rubidium palladium oxide (Rb2PdO2) (Immm, no. 71); TASK; calculated TASK band gap indirectness (E_dir − E_g): 0.18 eV
CdZnTe2 (I-42d); TASK; calculated TASK band gap indirectness (E_dir − E_g): 0.00 eV
holmium gallium sulfide (Ho3GaS6) (Cmc21, no. 36); TASK (remark: 4f levels left out); calculated TASK band gap indirectness (E_dir − E_g): 0.05 eV
aluminum telluride (AlTe) (R3m, no. 160); TASK; calculated TASK band gap indirectness (E_dir − E_g): 1.42 eV
Hf3TiO8 (P-1); TASK; calculated TASK band gap indirectness (E_dir − E_g): 0.03 eV
NaCl-type SrO; TASK; calculated TASK band gap indirectness (E_dir − E_g): 0.08 eV
Sc3InS6 (R3); TASK; calculated TASK band gap indirectness (E_dir − E_g): 0.39 eV
chalcopyrite ZnSiP2; TASK; calculated TASK band gap indirectness (E_dir − E_g): 0.00 eV
Ag2SiO3 (P212121, no. 19); TASK; calculated TASK band gap indirectness (E_dir − E_g): 0.00 eV
ordered In1.5Al0.5O3 (R-3, no. 148); TASK; calculated TASK band gap indirectness (E_dir − E_g): 0.15 eV
ordered AlSe0.75S0.25 (P63mc, no. 186); TASK; calculated TASK band gap indirectness (E_dir − E_g): 1.22 eV
silver mercury indium sulfide (AgHg2InS4) (Pmn21, no. 31); TASK; calculated TASK band gap indirectness (E_dir − E_g): 0.00 eV
Ca11(CN2)2N6 (P42/mnm, no. 136); TASK; calculated TASK band gap indirectness (E_dir − E_g): 0.00 eV
Nb2O2(Se2O5)(SeO3)2 (Pc); TASK; calculated TASK band gap indirectness (E_dir − E_g): 0.01 eV
cesium zinc bromide (CsZnBr3) (Pnma, no. 62); TASK; calculated TASK band gap indirectness (E_dir − E_g): 0.00 eV
Na2Ga2GeS6 (Fdd2, no. 43); TASK; calculated TASK band gap indirectness (E_dir − E_g): 0.14 eV